Simulation summary

Q: What does GW (G0W0@r2SCAN) give for Cd2TeS [P-4m2]?
A: The calculated least direct gap is 1.64 eV, the quasiparticle weight at valence top is 0.77, the quasiparticle weight at conduction bottom is 0.79, the calculated band gap with spin-orbit coupling is 1.44 eV and the calculated least direct gap with spin-orbit coupling is 1.44 eV.

Q: What does r2SCAN shifted to the HSE06 gap give for AcMgH5 [Cmcm]?
A: The refractive index at long wavelengths is 2.28, the electronic permittivity is 5.20, the refractive index at 589 nm is 2.39, the birefringence at long wavelengths is 0.055, the birefringence at 589 nm is 0.067 and the Abbe number is 15.

Task: estimate the r2SCAN shifted to the HSE06 gap result for Sm3Cu3Sb4 [I-43d].
Answer: direct absorption at 589 nm 60 per μm and efficiency of an ideal solar cell 0.5 μm thick by direct absorption 13.0 %

Q: What does DFT-r2SCAN give for Zr2RhCu [P21/m]?
A: The colour CIELAB (L*) is 77, the colour CIELAB (a*) is 1, the colour CIELAB (b*) is 4 and the colour CIELAB (C*) is 5.

Q: What does r2SCAN+rVV10 give for Ba3Zn2Sb4 [C2/m]?
A: The net moment is 0.00 μB per atom.

Task: estimate the r2SCAN+SOC result for C8H5Cl2NO [P21/c].
Answer: r2SCAN gap with the coupling 2.67 eV

Q: What does r2SCAN+rVV10 give for C6H14MgN8O14 [P-1]?
A: The electron density of states mass is 4.7 m_e, the effective density of conduction states at 300 K is 2.6e+20 per cm³, the distance to the next conduction band is 0.13 eV, the hole mass is 10 m_e, the hole density of states mass is 12 m_e and the effective density of valence states at 300 K is 9.8e+20 per cm³.

Task: estimate the DFT-r2SCAN result for Y4GaSeS2 [P2/m].
Answer: reflectance (450 nm) 32 %, reflectance (550 nm) 36 %, reflectance (633 nm) 42 % and reflectance (650 nm) 42 %

Task: estimate the r2SCAN+rVV10 result for manganese diselenide (MnSe2) [R-3m].
Answer: energy of formation -0.68 eV per atom
When MnSe2 (Pa-3) is measured, the formation enthalpy is -40 kcal/mol.

Task: estimate the DFT-r2SCAN result for PuNiGa [P-62m].
Answer: net moment 0.00 μB per atom

Q: What does DFT-r2SCAN give for CsSn [I41/acd]?
A: The bulk over shear modulus is 1.75, the longitudinal sound speed is 2.17 km/s, the transverse sound speed is 1.24 km/s, the mean sound speed is 1.38 km/s, the Debye temperature is 113 K and the minimum lattice thermal conductivity is 0.20 W/(m K).

Q: What does DFT-r2SCAN give for Ca2Ag4In3 [Cmce]?
A: The plasma frequency is 4.61 eV, the rms Fermi velocity is 7.07 ×10⁵ m/s, the resistivity times mean free path is 17.4 ×10⁻¹⁶ Ω m², the lowest plasma frequency is 4.53 eV, the highest plasma frequency is 4.71 eV and the resistivity times mean free path along best axis is 16.3 ×10⁻¹⁶ Ω m².